{"formula": "MgZnSnO4", "sg": "Cm", "case": "neutral vacancy on the tin sublattice (V(Sn)) (4-fold site), 28-atom host supercell", "xc": "r2SCAN50", "net spin magnetic moment per cell [Bohr magnetons]": 4, "highest spin magnetic moment among all atomic sites [Bohr magnetons]": 0.857}